compound; symmetry; system; theory; V/N [Å^3/atom]
BaFe2P4; Fddd; -; PBE; 17.5
HfO8V3; Pmmm; +1.5% isotropic strain within the (001) plane; MACE-MPA-0 (machine-learned potential); 11.3